First-principles data

* SiSe2 (silicon diselenide) [P42/mnm]: r2SCAN density of states within about 0.2 eV of the Fermi level 0.049 states/eV per atom
* CuPd3Sn4 [P-3m1]: PBE bulk modulus 96 GPa
* rutile titanium dioxide, +3.6% biaxial strain in (001), no Poisson relaxation: PBEsol mean distance to the nearest neighbour 1.958 Å, shortest distance from Ti to its first shell of neighbours 1.958 Å, longest distance from Ti to its first shell of neighbours 2.073 Å
* hcp iron [P63/mmc], at 6 GPa: r2SCAN density of states within about 0.2 eV of the Fermi level 1.143 states/eV per atom, mean Fermi velocity 3.798 10⁵ m/s
* NiSb2Zn [P-3m1]: PET-OMat-S (machine-learned potential) elastic constant C44 28.87 GPa, Poisson's ratio (Hill average) 0.324, longitudinal speed of sound in a polycrystal 3.825 km/s, transverse speed of sound in a polycrystal 1.952 km/s, elastic Debye temperature 239.0 K
* Mg2Se3Sn [Immm]: PBEsol (remark: doubtful) mean electronic relative permittivity 13.54, long-wavelength refractive index (mean over directions) 3.680
* Co [Im-3m]: PBEsol net magnetic moment 1.7 μB per atom [lab value: saturation moment per atom 1.41 μB (bcc)]
* FeS (iron(II) sulfide), 2D form: LDA density of states within about 0.2 eV of the Fermi level 0.472 states/eV per atom